Within HSE06 hybrid DFT, NaLi2PS4 in P-42m is found to have a ΔE_f of -1.03 eV per atom.

Within r2SCAN+U, NaMnVO4 in No. 15 is found to have a magnetic moment per atom of 0.00 μB/atom.